Simulation summary

According to rev-vdW-DF2, an ordered monolayer of the carboxylic acid C5H10O2 (R-COOH → RCOO* + H*, R = butyl, H* on a surface anion) on pristine (10-10) face of AlN (areal density 3.24 nm⁻², 1-molecule supercell) (remark: not checked against measurements) has a reaction energy per molecule relative to the uncoated surface and gas-phase molecules (negative = favorable) of -4.81 eV and a ΔE_rxn per unit area (vs uncoated surface + gas, negative if exothermic) of -15.6 eV/nm².
At the optB88-vdW on rev-vdW-DF2 geometries level, an ordered monolayer of the sulfonic acid C12H26O3S (R-SO3H → RSO3* + H*, R = dodecyl, H* on a surface anion) on pristine (0001) surface of hexagonal La2O3 (areal density 4.99 nm⁻², 2-molecule supercell) (remark: not checked against measurements; includes a rearrangement of the surface) shows a reaction energy per molecule relative to the uncoated surface and gas-phase molecules (negative = favorable) of -3.18 eV.